Simulation summary

DD-r²SCAN run on ordered Hf0.5Zr0.5O2 (Pc, #7), F_O-Sr_Hf complex, ordered alloy, ground-state structure in each charge state (remark: not checked against measurements) finished: relaxation volume at charge -1, Fermi level at the top of the valence band = 13.2 Å^3, relaxation volume in charge state -1 with the Fermi level at the conduction band minimum = 11.1 Å^3, slope of defect formation energy vs. (001) biaxial tensile strain, charge state -1, Fermi level at VBM = -232 meV/%, strain derivative of the defect formation energy under uniaxial tension along [100], charge state -1, Fermi level at the VBM = -54 meV/%
DD-PBE0 on HSE06 geometries run on GaN, Cd_Ga-Zn_Ga complex, charge -1, spin 1/2, about C1 symmetry, nucleus: Cd with 4 N at 2.15 to 2.22 Å, part of the defect, 2.22 Å from the atom with the most spin (remark: the isotropic part lacks core polarization) finished: isotropic hyperfine parameter a(¹¹¹Cd) = 277 MHz, anisotropic ¹¹¹Cd hyperfine coupling constant b (A∥ = a + 2b) = -40.7 MHz